Computed values

## GaN, +0.5% uniaxial deformation along [112̄0]
HSE06@PBE results
calculated E_g (direct): 2.887 eV
measured: unstrained GaN (P63mc): band gap 3.4 eV (bulk)

## perovskite NaZnF₃, +3% (001) biaxial strain
r2SCAN results
m_e*: 0.50 m_0

## LuAlO3 (I4/mcm)
PBE results
calculated E_g (direct): 4.162 eV

## HgCuBr₂ (#115)
PBE+D3(BJ) results
E_form: -0.1 eV/atom

## SrMgS2 (R-3m)
GW (G0W0@PBE) results
calculated band gap E_g: 3.9 eV

## BaSrCaMgSi₂O₈ (#156)
RPBE results
calculated E_g (direct): 4.982 eV

## AgIn₂ (#12)
LAK results
remark: doubtful: it includes the strain energy of another functional's geometry
E_form: 0.1 eV/atom

## MgHfTa2O8 (P2)
MACE-MPA-0 (machine-learned potential) results
incompressibility: 158 GPa

## CuGaAsBr (#24), -0.75% uniaxial deformation along [100]
PBE results
strain energy E_s: 0.155 meV/atom
axial stress under uniaxial loading (tensile positive): -0.253 GPa

## SnGeO4 (Cmmm)
GW (G0W0@PBE) results
calculated band gap E_g: 2.2 eV

## MoReTe4 (P-6m2)
PBE results
electronic density of states near the Fermi level (within about 0.2 eV): 0.478 states/eV per atom
spin polarisation near the Fermi level: 40.11 %
maximum local spin moment: 0.703 Bohr magnetons

## GeSiO4 (I-4m2), on the lattice of SnSiO4
PBE results
remark: doubtful
hole conductivity effective mass (directional harmonic mean): 4.283 m_0

## ZrSi₂N₄ (#6)
PBEsol results
Zr-site bond length averaged over the 4 nearest neighbours: 2.022 Å

## ZrTaC₂ (#166), +3% shear deformation between [11̄00] and [0001]
LDA results
electronic density of states near the Fermi level (within about 0.2 eV): 0.283 states/eV per atom
average band velocity magnitude at E_F: 7.135 10⁵ m/s
strain energy E_s: 8.241 meV/atom
shear stress: 7.486 GPa

## GeSSe, 2D sheet, biaxial strain ε_∥ = -1.5%
PBE results
remark: without LO-TO splitting
top zone-centre optical mode: 359 1/cm

## ordered Mg₀.₅Zn₀.₅Te (#156), biaxially strained by +1.6% in the (0001) plane, cell otherwise fixed
PBEsol results
strain energy E_s: 4.314 meV/atom
half-trace of the in-plane stress tensor (compression negative): 1.421 GPa

## ZrTi₂N₃ (#71), +1% (001) biaxial strain
r2SCAN+rVV10 results
electronic density of states near the Fermi level (within about 0.2 eV): 0.419 states/eV per atom

## 4H-SiC, +1.2% shear deformation between [112̄0] and [11̄00]
PBEsol results
strain energy E_s: 0.891 meV/atom
shear stress: 2.294 GPa

## Na₂HgO₂ (#139)
GLLB-SC results
m_e*: 0.75 m_0

## Fe₃TeO₆ (#146), +1.5% uniaxial deformation along [0001]
PBE+U results
maximum local spin moment: 4.109 Bohr magnetons

## Zn₂C (#225)
r2SCAN results
remark: doubtful: the gap is so narrow that the bands may be crossed or inverted
calculated band gap E_g: 0.1 eV

## MnCoNi₂ (#47), -2.4% uniaxial deformation along [100]
MEAM (force field) results
cell volume per atom: 11 Å³ per atom

## Al₄Te₂SeS (#156)
HSE06@PBE results
calculated E_g (direct): 1.909 eV

## Hf₂ZrTaSe₈ (#10), -1% uniaxial deformation along [010]
LDA results
remark: doubtful
electronic density of states near the Fermi level (within about 0.4 eV): 0.279 states/eV per atom